- BiBa₂SbO₆(001) surface [C2/m, #12], terminated by a half-occupied layer of Bi over O, from the bulk band edges: r2SCAN ionization energy 3.48 eV
- α-boron(10-11) surface [R-3m, #166], terminated by B over B and 2 B, from the bulk band edges: r2SCAN ionization energy 4.95 eV
- Al₆Ge₅(0001) surface [R-3c, #167], terminated by Ge over 3 Al, from the bulk band edges: r2SCAN ionization energy 5.06 eV
- MgCaB₁₄(110) surface [Imma, #74], terminated by a half-occupied layer of Mg over 2 B, from the bulk band edges: r2SCAN ionization energy 5.05 eV
- InVO4 [Cmcm], (110) surface, ending in O over V and 2 O, from the bulk band edges: HSE06 ionization energy 11.19 eV
- Cu2ZnSiSeS3 [Cm], (001) surface, ending in half a plane of Cu over 2 S, from the bulk band edges: r2SCAN ionization energy 4.87 eV
- HgCu₂SiSe₄(001) surface [I-42m, #121], terminated by a half-occupied layer of Cu over 2 Se, from the bulk band edges: r2SCAN ionization energy 4.78 eV
- ordered In₀.₂₅Ga₀.₇₅Sb(110) surface [P-43m, #215], terminated by Ga₂Sb₂ over InGaSb₂, from the bulk band edges: r²SCAN+rVV10 ionization energy 4.69 eV
- Sr3AlAs3 [Cmce], (201) surface, ending in Sr over As, Sr, As, Al, Sr, As and Sr, from the bulk band edges: HSE06 ionization energy 3.64 eV
- MgCa₂Sb₂(010) surface [Cmc2₁, #36], terminated by Ca over Sb, from the bulk band edges: HSE06 ionization energy 3.57 eV
- Ga₂SiTe(110) surface [I-42d, #122], terminated by Ga over SiTe, from the bulk band edges: HSE06 ionization energy 5.08 eV
- strontium orthoplumbate (Sr₂PbO₄) [Pbam, #55], (111) slab, terminated by 2 O over Sr, from the bulk band edges: r2SCAN ionization energy 4.84 eV
- InMnF₃(010) surface [P-1, #2], terminated by 2 F over Mn, from the bulk band edges: HSE06 ionization energy 4.41 eV
- CoLi₂GeS₄(011) surface [Pc, #7], terminated by a half-occupied layer of Li over LiS, from the bulk band edges: HSE06 ionization energy 6.55 eV
- FeK₂P₂O₇(101) surface [P-42₁m, #113], terminated by a half-occupied layer of O over K, a half-occupied layer of O and PO, from the bulk band edges: HSE06 ionization energy 5.17 eV
- KSn(C2O4)F [P21/c], (111) surface, ending in Sn over half a plane of O, O, F and K, from the bulk band edges: r²SCAN+rVV10 ionization energy 5.79 eV
- ordered MgSn₀.₅Ge₀.₅P₂(110) surface [I-4, #82], terminated by P over MgSn, from the bulk band edges: r2SCAN ionization energy 5.53 eV
- tin(IV) selenide (SnSe₂) [R-3m, #166], (0001) slab, terminated by Se over Sn, from the bulk band edges: HSE06 ionization energy 6.48 eV
- ZnCaO₂(110) surface [Pna2₁, #33], terminated by Ca over O and Zn, from the bulk band edges: HSE06 ionization energy 5.51 eV
- Ag2InGaS4 [I-4], (110) surface, ending in AgGaS2 over S, from the bulk band edges: HSE06 ionization energy 6.51 eV
- Mo₄GaTe₄Se₄(100) surface [F-43m, #216], terminated by Te₂Se₂ over 2 Mo, from the bulk band edges: HSE06 ionization energy 5.44 eV
- HgAgPS₄(001) surface [Pc, #7], terminated by a half-occupied layer of Hg over S, from the bulk band edges: HSE06 ionization energy 6.46 eV
- yttrium(III) carbonate (Y₂(CO₃)₃) [I2₁3, #199], (111) slab, terminated by 3 O over 3 O and YC₃O₃, from the bulk band edges: r2SCAN ionization energy 8.46 eV
- Ba2NiF6 [I4/mmm], (001) surface, ending in half a plane of Ba over F, from the bulk band edges: r²SCAN+U ionization energy 5.86 eV